Calculated properties

LDA run on CoNiSi2 in P2_1, no. 4 finished: DOS within ~0.4 eV of EF = 0.358 states/eV per atom
LDA run on SrMg2Cu in Cmcm finished: DOS within ~0.4 eV of EF = 0.555 states/eV per atom
HSE12 run on TiNiPt2AlGa in Pmm2, 1 + 1 superlattice finished: DOS within ~0.4 eV of EF = 0.440 states/eV per atom
HSE06 run on fluorite-type copper dialuminide finished: DOS within ~0.4 eV of EF = 0.238 states/eV per atom